## monoclinic CaLaMnNbO6 [Pc, monoclinic]
r²SCAN+U results
shear modulus: 32.0 GPa
Young's modulus: 86.1 GPa
Poisson ratio: 0.34
density: 5.09 g/cm³
hydrostatic bulk modulus: 65.6 GPa
universal anisotropy index: 4.3